Q: What does DFT-r2SCAN give for Cr1 O10 Rb1 Ti4 (Cm)?
A: The density is 3.96 g/cm³, the energy above competing phases is 54 meV/atom and the cohesive energy is 6.25 eV/atom.

Q: What does DFT-PBE give for Cs1 Ir1 La1 O6 (F-43m)?
A: The density is 5.83 g/cm³, the energy above competing phases is 93 meV/atom, the cohesive energy is 4.90 eV/atom and the states at Fermi level is 0.61 per eV per atom.

Q: What does DFT-r2SCAN give for Li1 Mo1 O3 (R3c)?
A: The density is 4.90 g/cm³, the cohesive energy is 5.34 eV/atom and the states at Fermi level is 0.288 per eV per atom.

Task: estimate the DFT-r2SCAN result for O1 V1 (Pmmn).
Answer: density 5.72 g/cm³ and cohesive energy 5.98 eV/atom
In experiments on O1 V1 (Fm-3m), the density is 5.55 g/cm³ (298 K) and the cohesive energy is 1195 kJ/mol, or 6.193 eV per atom (heats of formation).

Q: What does r2SCAN+rVV10 give for Ba1 S3 (P2_12_12)?
A: The density is 3.66 g/cm³, the energy above competing phases is 59 meV/atom and the cohesive energy is 4.13 eV/atom.
Experimentally, Ba1 S3 (P-421m) has a density of 3.94 g/cm³ (single crystal, X-ray density, X-ray diffraction).

Q: What does DFT-r2SCAN give for Be1 Cs1 F3 (Pnma)?
A: The density is 3.62 g/cm³, the energy above competing phases is -1 meV/atom and the cohesive energy is 4.81 eV/atom.

Task: estimate the DFT-r2SCAN result for Hf5 La2 O13 (P1).
Answer: density 9.15 g/cm³, energy above competing phases 71 meV/atom and cohesive energy 7.59 eV/atom

Task: estimate the r2SCAN+rVV10 result for K1 Rh2 Te2 (I4/mmm) (spin polarization neglected).
Answer: density 6.80 g/cm³, cohesive energy 4.02 eV/atom and states at Fermi level 0.638 per eV per atom

Q: What does DFT-r2SCAN give for C5 Ta4 Zr1 (R-3m)?
A: The density is 12.69 g/cm³, the energy above competing phases is 3 meV/atom, the cohesive energy is 8.33 eV/atom and the states at Fermi level is 0.28 per eV per atom.

Q: What does DFT-PBE give for Mg1 O6 P2 (I-42m)?
A: The density is 1.66 g/cm³, the energy above competing phases is 17 meV/atom and the cohesive energy is 5.37 eV/atom.
Experimentally, Mg1 O6 P2 (amorphous) has a density of 2.43 g/cm³ (melt-quenched glass).

Q: What does DFT-r2SCAN give for As1 Br3 Cd3 (P-4m2)?
A: The density is 4.96 g/cm³, the energy above competing phases is 100 meV/atom, the cohesive energy is 2.09 eV/atom and the states at Fermi level is 0.02 per eV per atom.

Task: estimate the DFT-r2SCAN result for Co1 Fe1 Mn1 P1 (F-43m).
Answer: density 7.85 g/cm³, energy above competing phases 262 meV/atom, cohesive energy 4.24 eV/atom and states at Fermi level 0.35 per eV per atom

Q: What does r2SCAN+rVV10 give for Cl1 I5 Rh2 (Cc)?
A: The density is 5.86 g/cm³, the energy above competing phases is 13 meV/atom and the cohesive energy is 2.97 eV/atom.

Task: estimate the DFT-r2SCAN result for B4 Co9 Ni2 U3 (P6/mmm).
Answer: density 11.27 g/cm³, energy above competing phases 5 meV/atom, cohesive energy 5.44 eV/atom and states at Fermi level 0.78 per eV per atom

Task: estimate the DFT-PBE result for Au2 K1 (Fd-3m).
Answer: density 10.28 g/cm³, energy above competing phases 17 meV/atom, cohesive energy 2.62 eV/atom and states at Fermi level 0.30 per eV per atom

Task: estimate the DFT-r2SCAN result for Li2PtGe (F-43m).
Answer: density 8.67 g/cm³, cohesive energy 3.84 eV/atom and states at Fermi level 0.32 per eV per atom

Task: estimate the DFT-r2SCAN result for Ag2 F9 Na2 (Cm).
Answer: density 4.33 g/cm³, energy above competing phases 67 meV/atom and cohesive energy 2.90 eV/atom

Q: What does r2SCAN+rVV10 give for Cl9 Cu3 K5 (I4mm)?
A: The density is 2.77 g/cm³, the energy above competing phases is 25 meV/atom and the cohesive energy is 3.32 eV/atom.

Q: What does DFT-PBE give for Cd2 Cu1 O8 P2 (P-1)?
A: The density is 4.60 g/cm³, the energy above competing phases is -15 meV/atom and the cohesive energy is 4.55 eV/atom.

Q: What does DFT-r2SCAN give for half-Heusler TaIrSn?
A: The density is 13.75 g/cm³, the energy above competing phases is -182 meV/atom and the cohesive energy is 6.73 eV/atom.

Task: estimate the DFT-r2SCAN result for Al3 Cr1 O12 V2 (C2/m).
Answer: density 3.74 g/cm³, energy above competing phases 44 meV/atom and cohesive energy 5.90 eV/atom

Task: estimate the DFT-r2SCAN result for Au1 La1 Pd1 Sn2 (P4/nmm).
Answer: density 9.52 g/cm³, cohesive energy 4.35 eV/atom and states at Fermi level 0.47 per eV per atom

Task: estimate the DFT-r2SCAN result for Li2Mn2(SO4)3 (Fmm2).
Answer: density 3.15 g/cm³, energy above competing phases 19 meV/atom and cohesive energy 4.59 eV/atom

Task: estimate the r2SCAN+U result for Cl6 Cr1 Cs2 V1 (C2/m).
Answer: density 3.40 g/cm³ and energy above competing phases 3 meV/atom

Task: estimate the r2SCAN+U result for lithiated spinel LiMnO2.
Answer: density 4.22 g/cm³ and energy above competing phases 17 meV/atom
In the lab, LiMnO2 (orthorhombic, Pmmn) shows a density of 4.2 g/cm³.

Q: What does DFT-r2SCAN give for Fe1 H1 La3 N4 (I4/mcm)?
A: The density is 6.74 g/cm³ and the cohesive energy is 5.27 eV/atom.

Task: estimate the r2SCAN+U result for Br4 Li2 V1 (Cmmm).
Answer: density 3.89 g/cm³ and energy above competing phases 2 meV/atom

Q: What does r2SCAN+U give for Co1 F6 Pt1 Rb2 (Fm-3m)?
A: The density is 5.84 g/cm³ and the energy above competing phases is 179 meV/atom.

Q: What does r2SCAN+rVV10 give for O23 Se11 Sr1 (P1)?
A: The density is 4.29 g/cm³, the energy above competing phases is 30 meV/atom and the cohesive energy is 3.70 eV/atom.

Q: What does DFT-r2SCAN give for NaLuTaReO8 (I-4)?
A: The density is 7.76 g/cm³ and the cohesive energy is 6.28 eV/atom.

Q: What does DFT-PBE give for HfNbV4 (F-43m)?
A: The density is 8.36 g/cm³, the energy above competing phases is 19 meV/atom, the cohesive energy is 5.83 eV/atom and the states at Fermi level is 2.27 per eV per atom.

Q: What does DFT-r2SCAN give for LaFe3Ni2 (P6/mmm)?
A: The density is 7.68 g/cm³, the energy above competing phases is 132 meV/atom, the cohesive energy is 4.55 eV/atom and the states at Fermi level is 0.85 per eV per atom.